First-principles data

crystal, space group, system, theory, remark, average outward displacement of the defect's nearest neighbors [Å], maximum host-atom displacement [Å]
In3Ga5N8, Cm, "point defect V_N^0 (site 4 of 6), 32-site supercell", r2SCAN, -, -0.055, 0.219
Fe8Co7Ni, I4/mmm, "point defect V_Co^0 (site 4 of 4), 32-site supercell", r2SCAN, -, -0.081, 0.083
La2Pd4Al3Si, P-4m2, "neutral Pd vacancy (site 1 of 3), 30-atom cell", r2SCAN, -, -0.192, 0.225
ZrTiCu2Si4, P4mm, "neutral Si-on-Cu antisite, 32-atom cell", r2SCAN, -, 0.012, 0.127
SnGe12Si3, P3m1, "point defect V_Si^0 (site 3 of 3), 64-site supercell", r2SCAN, -, -0.534, 1.937
GeSi2, Fmmm, "point defect V_Ge^0 (next to 2 Ge and 2 Si), 60-site supercell", PBEsol, -, -0.334, 0.541
HfSnS3Te, Cm, "point defect Sn_S^0 (site 2 of 6), 24-site supercell", r2SCAN+D3(BJ), -, 0.086, 0.783
MgPtNiAl, F-43m, "point defect Al_Ni^0, 32-site supercell", r2SCAN, -, 0.089, 0.094
Ni4CuIn, F-43m, "point defect V_Ni^0, 24-site supercell", r2SCAN, doubtful, -0.058, 0.065
CoCuAl3, R3m, "point defect V_Al^0 (next to 9 Al and 3 Cu), 35-site supercell", PBEsol, -, -0.036, 0.068
InAlAsSb, R3m, "point defect V_As^0 (next to 3 Al and 1 In), 32-site supercell", r2SCAN, -, -0.161, 0.967
BaHfP2, R-3m, "point defect V_Ba^0, 28-site supercell", r2SCAN, -, 0.013, 0.142
La2Ir3PtSn4, P-4m2, "point defect V_Sn^0 (site 3 of 3), 30-site supercell", r2SCAN, -, -0.353, 0.953
MgCoB, P4/nmm, "point defect V_Co^0, 24-site supercell", r2SCAN, -, 0.061, 0.102
VRh7, Fm-3m, "point defect Vac_Rh^0 (next to 10 Rh and 2 V), 32-site supercell", r2SCAN, -, -0.046, 0.114
Zr3AlS, Cmcm, "point defect S_Al^0, 30-site supercell", r2SCAN, -, -0.089, 0.191
Au2Ag2SnBi, I4mm, "point defect Au_Bi^0, 30-site supercell", r2SCAN, -, -0.084, 0.209
La5Ga4Al, P4/mmm, "point defect Ga_Al^0, 40-site supercell", r2SCAN, -, -0.024, 0.043
Pb5SnS3Se3, Pm, "point defect Sn_Pb^0 (site 2 of 5), 24-site supercell", r2SCAN, -, -0.019, 0.098
SrCrNiP2, I-4m2, "point defect V_Cr^0, 25-site supercell", PBEsol, -, -0.070, 0.103
Y5Si3, I4/mcm, "point defect V_Si^0 (10-fold site), 32-site supercell", r2SCAN, -, 0.074, 0.254
ScMoB2, Amm2, "point defect V_Mo^0, 28-site supercell", r2SCAN, -, 0.021, 0.121
ScPtPdNi, Pmmm, "neutral Ni-on-Sc antisite, 32-atom cell", r2SCAN, -, -0.054, 0.066
V3Ni4Si4, Immm, "neutral V vacancy (6-fold site), 33-atom cell", PBEsol, -, -0.092, 0.132
FrLiWO4, I-4, "point defect V_Li^0, 28-site supercell", r2SCAN, -, 0.279, 0.397
Cs2ScCoBr6, P-3m1, "point defect V_Cs^0, 30-site supercell", r2SCAN, -, 0.032, 0.053
PbSe, P-3m1, "neutral Se-on-Pb antisite, 36-atom cell", r2SCAN, doubtful: the cell's symmetry or starting geometry may have kept it from a lower structure, 0.052, 0.204
AuCuIn2Sn4, P3m1, "neutral Sn-on-Cu antisite, 32-atom cell", r2SCAN, -, 0.257, 1.023
Be2Zn3SSe4, Cm, "point defect V_Be^0 (next to 2 S and 2 Se), 30-site supercell", r2SCAN, -, 0.067, 0.209
B6As5Sb, Pm, "point defect V_As^0 (site 1 of 5), 48-site supercell", r2SCAN, -, 0.163, 0.246
Ba2MgAu4Zn3, P-4m2, "neutral Zn vacancy (4-fold site), 30-atom cell", r2SCAN, -, 0.165, 0.171
Au5Ag2In6Sb2, P1, "point defect V_Au^0 (site 4 of 5), 30-site supercell", PBEsol, -, -0.218, 0.758